With HSE06-D3(BJ)//r²SCAN+rVV10, we obtain for the etch step *Ti + *OH + HF(g) + NH3(g) → *Ti-F + H2O(g) + NH3(g) (HF turning OH into H2O, with NH3 as the proton's relay, with its F going to Ti) on hydroxylated tetragonal SrTiO3(001) with SrO termination, carrying 3.3 OH in Sr–Sr bridge sites and 3.3 lattice OH per square nanometre (simulation cell with a 1.21 nm² cross-section parallel to the surface) (remark: not checked against measurements; a better way to the gas may need less; a higher saddle may lie on the way; the saddle covers only a later part of the step; the surface is metastable, as it has a lower form) a maximum energy climb along the path through desorption, from any state to a later one of 2.54 eV. With r²SCAN on r²SCAN+rVV10 geometries, we obtain for a C atom (bonded to 3 H and C; one of 4 alike) of intact adsorbed Zr(NEtMe)4 on adsorbate-free β-Si3N4(0001) (coverage 0.67 × 10¹⁴ cm⁻²) (remark: the surface is metastable, as it has a lower form; partly dissociated, with a bond stretched by over 18%) a C Bader charge (ground state) of 0.00 e, a final-state Bader charge of C, including the core-hole charge of -1.11 e, a ΔN_Bader of the adsorbate (core-hole state minus ground state, overestimates charge transfer) of 0.13 and a range (max − min) of C 1s shifts over like atoms in the initial-state approximation of 0.30 eV. Calculations on the band of the rock of CH3 bonded to Si (the 2nd highest in wavenumber of 3 such; 2 modes per cell) at the reacting site before the step O-SiMe3* + TiCl4 → O-TiCl3* + SiMe3Cl (earlier: SiMe3(NMe2) binds at O-H and loses NMe2 as HNMe2) on hydroxylated (0001) surface of α-Al2O3 at a bridging OH coverage of 15.3 nm⁻² (cell covering 1.4 square nanometres) with r²SCAN+rVV10 (remark: such values missed their lab check in r2SCAN+rVV10) yield a mean harmonic wavenumber weighted by IR intensity of 761 cm^-1. Calculations on an O atom (bonded to 1 In and 3 Zn; 2.73 Å from the defect) at an O vacancy holding one H (charge +1; as H on metal; the missing O was bonded to 1 In and 3 Zn; nearest metals Zn at 1.7 Å, Zn at 2.0 Å, Zn at 2.3 Å, In at 2.8 Å and In at 3.1 Å) in amorphous In-Zn oxide (In:Zn = 1:2) with HSE06 on r²SCAN geometries (remark: such values missed their lab check; a learned potential made the glass; includes a lasting rearrangement of the glass; the sign means little, as η is near 1) yield a ¹⁷O quadrupole coupling constant (C_Q) of -2.39 MHz. Calculations on gaseous V(vinyl)4 (name: tetravinylvanadium) with G0W0@ωB97X-D3(BJ)//ωB97X-D3(BJ) (remark: not checked against measurements) yield an ionization energy of occupied level 13, counted from the highest, degenerate levels grouped of 18.4 eV, an ionization energy of occupied level 14, counted from the highest, degenerate levels grouped of 18.6 eV and an ionization energy of occupied level 15, counted from the highest, degenerate levels grouped of 23.7 eV. Calculations on the tungsten–vacancy complex (W_Hf–Va_Hf) in monoclinic HfO2 (charge -3, spin 1/2, about C1 symmetry, nucleus: O with 1 W at 1.85 Å and 1 Hf at 2.01 Å, 1.85 Å from the atom with the most spin) with DD-PBE0 on HSE06 geometries yield an isotropic ¹⁷O hyperfine constant A_iso of 1.15 MHz, an electron–nuclear dipolar coupling constant T for ¹⁷O (A∥ = A_iso + 2T) of -12.9 MHz and a spin-up minus spin-down electron count in the atom's Voronoi cell of 0.083 electrons. With r²SCAN ΔSCF on HSE06 geometries, we obtain for an Al atom (bonded to 4 O at 1.74 to 1.79 Å; 2.2 Å from the defect's centre; 0.1 Å into the amorphous InGaZnO4 from the interface) at an O vacancy (charge 0; 0.2 Å into the amorphous InGaZnO4 from the interface) in a stack of amorphous Al2O3 on amorphous InGaZnO4 (remark: atoms' shifts narrowly missed their lab check; one small model of the interface; the frozen core made Al's shifts 12% off in test molecules; the band offset between the layers probably has the wrong sign) an Al 2p chemical shift from the average binding energy in the bulk-like region of the amorphous Al2O3 in the absence of the defect of -0.46 eV. With r²SCAN+rVV10//rev-vdW-DF2, we obtain for the loss of one H atom from adsorbed CH2CC to the Al/Ru-terminated RuAl(110) surface, leaving CHCC* and H* (remark: the same calculation in rev-vdW-DF2 missed its lab check; the slab's lower magnetic state isn't used) an activation barrier relative to the adsorbed reactant of 0.41 eV. With rev-vdW-DF2, we obtain for solid C3H9BF3P (SMILES C[P+](C)(C)[B-](F)(F)F) (molecular crystal, space group P21/m, 2 formula units per primitive cell) (remark: this method missed its lab check on differences between like compounds; probably too high, as the crystal has no thermal expansion or disorder) an entropy of sublimation at 298 K and 1 bar of 201 J/(mol K). With rev-vdW-DF2 on r²SCAN+rVV10 geometries, we obtain for the reaction B-O + HBr → B-Br + H-O of one molecule with one B-O bond in borophosphosilicate glass with three B and two P to 14 Si (modelled as Si28B6P4O75) (lowest found in a search over such bonds) (remark: barely checked against measurements; the glass is a bond-switching model; probably about 0.2 eV too low, to judge by coupled cluster on molecules; the attacked bond doesn't fully break) a transition-state energy relative to the gas-phase molecule and pristine glass of 0.70 eV. Calculations on a freestanding (001)-oriented Hf0.5Zr0.5O2 thin film 6 cation layers thick, cut from the ferroelectric orthorhombic Pca2_1 phase (polar axis c, Hf and Zr in alternate planes, 1×2 cell, with 2 × (OH⁻ added on the positive face and H⁺ added on the negative face), doped with 1 Y for Hf and 1 interstitial H per 53 Å² cell, dopants in the middle layers) with r²SCAN+rVV10 (remark: not checked against measurements; sensitive to the arrangement of H; its sign can depend on which middle layer the dopants took) yield a change in vacuum-level offset upon doping (positive-polarization face minus negative-polarization face) of 0.20 eV. Calculations on a C atom (bonded to O and 2 C, and to N of the surface) of intact adsorbed acetone on amorphous Si2N2O with 1.7 NH2, 3.4 OH and 3.4 NH per nm² (coverage 0.85 per nm²) with HSE06 ΔSCF on r²SCAN+rVV10 geometries (remark: its lab check passed, but had no case like this; one small patch, and a learned potential made the glass; the surface is metastable, as it has a lower form) yield a C 1s binding energy (referenced to the vacuum level of the adsorbate-free surface, calibrated to one measured line) of 292.82 eV.